First-principles data

| crystal | space group | system | functional | remark | result |
|---|---|---|---|---|---|
| SnGeSi4O12 | C2 | (001) in-plane biaxial strain of -0.8% | SevenNet-l3i5 (machine-learned potential) | - | E_strain 0.379 meV per atom; mean in-plane stress σ∥ (positive = tensile) -0.539 GPa |
| CrFe2Al3 | R32 | - | DFT (PBE) | - | magnetization M 0.00 μ_B/atom |
| Nb3AsP2 | Cm | (001) in-plane biaxial strain of +2.25% | DFT (PBE) | - | V/N 17.0 Å3/atom |
| TiVHg | I4mm | - | PET-OMat-S (machine-learned potential) | without LO-TO splitting | highest optical phonon frequency at Γ 261 cm⁻¹ |